Calculated properties

At the PBEsol level, rhombohedral CaGePdSn (space group R3m) shows a mean atomic volume of 22.9 Å^3/atom.

According to r2SCAN+D3(BJ), Hf2Sn3Te10 (space group P-3m1) (+2% biaxial strain in the (0001) plane) has a mean atomic volume of 32.5 Å^3/atom.

At the PET-OMat-S (machine-learned potential) level, Zr4MoIr3 (space group I4/mmm) shows a mean atomic volume of 18.0 Å^3/atom.

At the HSE06 level, orthorhombic AlIn3N5Sc (space group Imm2) shows a mean atomic volume of 14.1 Å^3/atom.